Calculated properties

According to PBEsol+DMFT at 600 K with a fixed double counting, SrTi₂Bi₂O (strontium titanium bismuth oxide) (P4/mmm, no. 123) has a relative DMFT spectral weight of the magnetic ions at the poorer gap edge (taken as 0 for no gap or a gap set by a wide band) of 0.0 %.
According to PBEsol+DMFT at 600 K with a fixed double counting, millerite-type nickel(II) selenide has a relative DMFT spectral weight of the magnetic ions at the poorer gap edge (taken as 0 for no gap or a gap set by a wide band) of 0.0 %.
At the PBEsol+DMFT at 600 K with a fixed double counting level, D022 VNi₃ (I4/mmm, no. 139) shows a relative DMFT spectral weight of the magnetic ions at the poorer gap edge (taken as 0 for no gap or a gap set by a wide band) of 0.0 %.
According to PBEsol+DMFT at 600 K with a fixed double counting, VN2H2 (P-3m1) (double counting: fixed, kelvin: 600) has a relative DMFT spectral weight of the magnetic ions at the poorer gap edge (taken as 0 for no gap or a gap set by a wide band) of 0.0 %.
At the PBEsol+DMFT at 600 K with no U on the anions level, RhGe₃O₈ (Cmmm, no. 65) (double counting: following, kelvin: 600) shows a relative DMFT spectral weight of the magnetic ions at the poorer gap edge (taken as 0 for no gap or a gap set by a wide band) of 0.0 %.
According to PBEsol+DMFT at 600 K with a fixed double counting, the Y-Co-Zn compound Y₂Co₁₅Zn₂ (R3̄m, no. 166) (double counting: fixed, kelvin: 600) has a relative DMFT spectral weight of the magnetic ions at the poorer gap edge (taken as 0 for no gap or a gap set by a wide band) of 0.0 %.
According to PBEsol+DMFT at 600 K with a fixed double counting, the Lu-Fe-Co compound Lu₂Fe₃Co (R3̄m, no. 166) (double counting: fixed, kelvin: 600) has a relative DMFT spectral weight of the magnetic ions at the poorer gap edge (taken as 0 for no gap or a gap set by a wide band) of 0.0 %.
At the PBEsol+DMFT at 600 K with a fixed double counting level, Mo₂FeB (molybdenum iron boride) (Cmcm, no. 63) (double counting: fixed, kelvin: 600) shows a relative DMFT spectral weight of the magnetic ions at the poorer gap edge (taken as 0 for no gap or a gap set by a wide band) of 0.0 %.
At the PBEsol+DMFT at 600 K with a fixed double counting level, TaMnSi (tantalum manganese silicide) (P6̄2m, no. 189) (double counting: fixed, kelvin: 600) shows a relative DMFT spectral weight of the magnetic ions at the poorer gap edge (taken as 0 for no gap or a gap set by a wide band) of 0.0 % and a mean persistent Mn moment (DMFT) of 1.2 μ_B.
According to PBEsol+DMFT at 600 K, CdFeF₄ (cadmium iron fluoride) (C2/c, no. 15) (double counting: following, kelvin: 600) has a relative DMFT spectral weight of the magnetic ions at the poorer gap edge (taken as 0 for no gap or a gap set by a wide band) of 0.0 %.
At the PBEsol+DMFT at 600 K with a fixed double counting level, CuFeCr4S8 (F-43m) (double counting: fixed, kelvin: 600) shows a relative DMFT spectral weight of the magnetic ions at the poorer gap edge (taken as 0 for no gap or a gap set by a wide band) of 0.0 %.
According to PBEsol+DMFT at 600 K with a fixed double counting, Heusler Co₂TaGa (double counting: fixed, kelvin: 600) has a relative DMFT spectral weight of the magnetic ions at the poorer gap edge (taken as 0 for no gap or a gap set by a wide band) of 0.0 %.
According to PBEsol+DMFT at 600 K with a fixed double counting, MnCu (Pnma) (double counting: fixed, kelvin: 600) has a relative DMFT spectral weight of the magnetic ions at the poorer gap edge (taken as 0 for no gap or a gap set by a wide band) of 0.0 %.
At the PBEsol+DMFT at 600 K level, ilmenite CoMnO₃ (double counting: following, kelvin: 600) shows a relative DMFT spectral weight of the magnetic ions at the poorer gap edge (taken as 0 for no gap or a gap set by a wide band) of 15 %.
According to PBEsol+DMFT at 600 K with a fixed double counting, MnAlSi (P4/nmm) (double counting: fixed, kelvin: 600) has a relative DMFT spectral weight of the magnetic ions at the poorer gap edge (taken as 0 for no gap or a gap set by a wide band) of 0.0 % and a mean persistent Mn moment (DMFT) of 0.1 μ_B.
At the PBEsol+DMFT at 600 K with a fixed double counting level, spinel tricobalt tetraselenide (double counting: fixed, kelvin: 600) shows a relative DMFT spectral weight of the magnetic ions at the poorer gap edge (taken as 0 for no gap or a gap set by a wide band) of 0.0 %.